First-principles data

Within PBEsol + Boltzmann transport with a constant mean free path, Li2AgPb [No. 216] (r2SCAN-optimized geometry) (remark: not checked against measurements) is found to have a relative resistivity change in a transverse magnetic field (orbital effect, averaged over three axes, B times mean free path of 100 T nm) of 0.81 %, a relative resistivity change in a transverse magnetic field (orbital effect, averaged over three axes, B times mean free path of 1000 T nm) of 24 %, a longitudinal orbital MR (three-axis average, field × mean free path = 100 T nm) of 0.92 % and a longitudinal orbital MR (three-axis average, field × mean free path = 1000 T nm) of 20 %. Sc3Cu4Ge4 [No. 71] (structure optimized with r2SCAN, axes chosen so that c > b > a) was studied in HSE06 + Boltzmann transport with a constant mean free path (remark: not checked against measurements), where its relative resistivity change in a transverse magnetic field (orbital effect, averaged over three axes, B times mean free path of 100 T nm) equals 1.3 %, its relative resistivity change in a transverse magnetic field (orbital effect, averaged over three axes, B times mean free path of 1000 T nm) equals 33 %, its longitudinal orbital MR (three-axis average, field × mean free path = 100 T nm) equals 0.44 % and its longitudinal orbital MR (three-axis average, field × mean free path = 1000 T nm) equals 7.6 %. delta-yttrium dihydride (r2SCAN-optimized geometry) was studied in r²SCAN + Boltzmann transport with a constant mean free path (remark: not checked against measurements), where its relative resistivity change in a transverse magnetic field (orbital effect, averaged over three axes, B times mean free path of 100 T nm) equals 0.063 %, its relative resistivity change in a transverse magnetic field (orbital effect, averaged over three axes, B times mean free path of 1000 T nm) equals 5.4 %, its longitudinal orbital MR (three-axis average, field × mean free path = 100 T nm) equals 0.057 % and its longitudinal orbital MR (three-axis average, field × mean free path = 1000 T nm) equals 4.7 %. Lu2Ni12As7 [No. 174] (r2SCAN-optimized geometry) was studied in LAK + Boltzmann transport with a constant mean free path (remark: not checked against measurements), where its relative resistivity change in a transverse magnetic field (orbital effect, averaged over three axes, B times mean free path of 100 T nm) equals 2.4 %, its relative resistivity change in a transverse magnetic field (orbital effect, averaged over three axes, B times mean free path of 1000 T nm) equals 80 %, its longitudinal orbital MR (three-axis average, field × mean free path = 100 T nm) equals 1.1 % and its longitudinal orbital MR (three-axis average, field × mean free path = 1000 T nm) equals 21 %. Heusler Ni2HfAl (r2SCAN-optimized geometry) was studied in LAK + Boltzmann transport with a constant mean free path (remark: not checked against measurements), where its relative resistivity change in a transverse magnetic field (orbital effect, averaged over three axes, B times mean free path of 100 T nm) equals 1.2 %, its relative resistivity change in a transverse magnetic field (orbital effect, averaged over three axes, B times mean free path of 1000 T nm) equals 37 %, its longitudinal orbital MR (three-axis average, field × mean free path = 100 T nm) equals 0.62 % and its longitudinal orbital MR (three-axis average, field × mean free path = 1000 T nm) equals 9.7 %. Ta5B6 [No. 65] (r2SCAN cell and atomic positions, with b > c > a) was studied in r²SCAN + Boltzmann transport with a constant mean free path (remark: not checked against measurements), where its relative resistivity change in a transverse magnetic field (orbital effect, averaged over three axes, B times mean free path of 100 T nm) equals 2.0 %, its relative resistivity change in a transverse magnetic field (orbital effect, averaged over three axes, B times mean free path of 1000 T nm) equals 52 %, its longitudinal orbital MR (three-axis average, field × mean free path = 100 T nm) equals 0.73 % and its longitudinal orbital MR (three-axis average, field × mean free path = 1000 T nm) equals 14 %. Li2PdSb [No. 216] (r2SCAN-optimized geometry) was studied in r²SCAN + spin-orbit coupling + Boltzmann transport with a constant mean free path (remark: not checked against measurements), where its relative resistivity change in a transverse magnetic field (orbital effect, averaged over three axes, B times mean free path of 100 T nm) equals 0.41 %, its relative resistivity change in a transverse magnetic field (orbital effect, averaged over three axes, B times mean free path of 1000 T nm) equals 18 %, its longitudinal orbital MR (three-axis average, field × mean free path = 100 T nm) equals 0.38 % and its longitudinal orbital MR (three-axis average, field × mean free path = 1000 T nm) equals 15 %. Within r²SCAN + spin-orbit coupling + Boltzmann transport with a constant mean free path, Pd5In3 [No. 55] (DFT-r2SCAN optimised structure, c0 < a0 < b0) (remark: not checked against measurements) is found to have a relative resistivity change in a transverse magnetic field (orbital effect, averaged over three axes, B times mean free path of 100 T nm) of 5.3 %, a relative resistivity change in a transverse magnetic field (orbital effect, averaged over three axes, B times mean free path of 1000 T nm) of 89 %, a longitudinal orbital MR (three-axis average, field × mean free path = 100 T nm) of 3.4 % and a longitudinal orbital MR (three-axis average, field × mean free path = 1000 T nm) of 34 %. MnP-type zirconium monotelluride [No. 62] (r2SCAN-optimized geometry with lattice parameters b < c < a) was studied in LAK + Boltzmann transport with a constant mean free path (remark: not checked against measurements), where its relative resistivity change in a transverse magnetic field (orbital effect, averaged over three axes, B times mean free path of 100 T nm) equals 2.1 %, its relative resistivity change in a transverse magnetic field (orbital effect, averaged over three axes, B times mean free path of 1000 T nm) equals 88 %, its longitudinal orbital MR (three-axis average, field × mean free path = 100 T nm) equals 1.0 % and its longitudinal orbital MR (three-axis average, field × mean free path = 1000 T nm) equals 25 %. Within r²SCAN + spin-orbit coupling + Boltzmann transport with a constant mean free path, Pd5InP [No. 123] (r2SCAN-optimized geometry) (remark: not checked against measurements) is found to have a relative resistivity change in a transverse magnetic field (orbital effect, averaged over three axes, B times mean free path of 100 T nm) of 1.0 %, a relative resistivity change in a transverse magnetic field (orbital effect, averaged over three axes, B times mean free path of 1000 T nm) of 39 %, a longitudinal orbital MR (three-axis average, field × mean free path = 100 T nm) of 0.24 % and a longitudinal orbital MR (three-axis average, field × mean free path = 1000 T nm) of 9.6 %. RhPb2 [No. 140] (r2SCAN-optimized geometry) was studied in r²SCAN + Boltzmann transport with a constant mean free path (remark: not checked against measurements), where its relative resistivity change in a transverse magnetic field (orbital effect, averaged over three axes, B times mean free path of 100 T nm) equals 2.9 %, its relative resistivity change in a transverse magnetic field (orbital effect, averaged over three axes, B times mean free path of 1000 T nm) equals 68 %, its longitudinal orbital MR (three-axis average, field × mean free path = 100 T nm) equals 1.5 % and its longitudinal orbital MR (three-axis average, field × mean free path = 1000 T nm) equals 26 %. CaPt2 [P63/mmc] (r2SCAN structure) was studied in LAK + Boltzmann transport with a constant mean free path (remark: not checked against measurements), where its relative resistivity change in a transverse magnetic field (orbital effect, averaged over three axes, B times mean free path of 100 T nm) equals 2.5 %, its relative resistivity change in a transverse magnetic field (orbital effect, averaged over three axes, B times mean free path of 1000 T nm) equals 74 %, its longitudinal orbital MR (three-axis average, field × mean free path = 100 T nm) equals 1.2 % and its longitudinal orbital MR (three-axis average, field × mean free path = 1000 T nm) equals 16 %. Within HSE06 + Boltzmann transport with a constant mean free path, half-Heusler NiZnSb (r2SCAN-optimized geometry) (remark: not checked against measurements) is found to have a relative resistivity change in a transverse magnetic field (orbital effect, averaged over three axes, B times mean free path of 100 T nm) of 0.56 %, a relative resistivity change in a transverse magnetic field (orbital effect, averaged over three axes, B times mean free path of 1000 T nm) of 18 %, a longitudinal orbital MR (three-axis average, field × mean free path = 100 T nm) of 0.54 % and a longitudinal orbital MR (three-axis average, field × mean free path = 1000 T nm) of 16 %. BaAlGe [No. 187] (r2SCAN-optimized geometry) was studied in PBEsol + Boltzmann transport with a constant mean free path (remark: not checked against measurements; the lattice has imaginary phonons at 295 K in one or more functionals), where its relative resistivity change in a transverse magnetic field (orbital effect, averaged over three axes, B times mean free path of 100 T nm) equals 0.49 %, its relative resistivity change in a transverse magnetic field (orbital effect, averaged over three axes, B times mean free path of 1000 T nm) equals 28 %, its longitudinal orbital MR (three-axis average, field × mean free path = 100 T nm) equals 0.26 % and its longitudinal orbital MR (three-axis average, field × mean free path = 1000 T nm) equals 13 %. tetragonal TiIr (r2SCAN-optimized geometry) was studied in HSE06 + Boltzmann transport with a constant mean free path (remark: not checked against measurements; the lattice has imaginary phonons at 295 K in one or more functionals), where its relative resistivity change in a transverse magnetic field (orbital effect, averaged over three axes, B times mean free path of 100 T nm) equals 0.35 %, its relative resistivity change in a transverse magnetic field (orbital effect, averaged over three axes, B times mean free path of 1000 T nm) equals 15 %, its longitudinal orbital MR (three-axis average, field × mean free path = 100 T nm) equals 0.094 % and its longitudinal orbital MR (three-axis average, field × mean free path = 1000 T nm) equals 2.9 %. YNi2B2 [C2/c] (r2SCAN structure, axes b < c < a) was studied in r²SCAN + spin-orbit coupling + Boltzmann transport with a constant mean free path (remark: not checked against measurements), where its relative resistivity change in a transverse magnetic field (orbital effect, averaged over three axes, B times mean free path of 100 T nm) equals 1.3 %, its relative resistivity change in a transverse magnetic field (orbital effect, averaged over three axes, B times mean free path of 1000 T nm) equals 43 %, its longitudinal orbital MR (three-axis average, field × mean free path = 100 T nm) equals 0.60 % and its longitudinal orbital MR (three-axis average, field × mean free path = 1000 T nm) equals 17 %.